First-principles data

According to DFT-r2SCAN, KInSe2 (P-3m1) has a hole effective mass (harmonic mean over directions) of 0.609 m₀.